Simulation summary

CaSrS2O8 [R-3] (ε_[0001] = +0.8%, uniaxial) was studied in GGA-PBEsol, where its CBM effective mass equals 0.49 m0.